According to PBEsol on HSE06 bands + SOC, AlHSiSr (P3m1, No. 156) ((0001) plane strained biaxially by -0.75%) has a one-third of the trace of the hole mobility tensor at 300 K of 206.1 cm²/Vs, a mean in-plane hole mobility at 300 K (plane of strain) of 229.8 cm²/Vs and an out-of-plane hole mobility at 300 K (normal to the strain plane) of 158.6 cm²/Vs.
At the PBEsol on HSE06 bands + SOC level, InN₃Sc₂ (I4/mmm, No. 139) (remark: doubtful) shows a one-third of the trace of the hole mobility tensor at 300 K of 155.8 cm²/Vs, a 300 K ab-plane hole mobility μh of 232.6 cm²/Vs and a 300 K mobility of holes averaged over directions perpendicular to the stress of 232.6 cm²/Vs.